DFT results

Q: What does RPBE give for lattice diffusion of Mn in fcc Ir (remark: the same calculation in r2SCAN missed its lab check)?
A: The Em(Mn_Ir–V_Ir) is 2.42 eV.